Computed values

formula  space group  functional  magnitude of the Ag spin magnetic moment with spin-orbit coupling [μB]
Tl2AgZnF6  I4/mmm  r2SCAN  0.53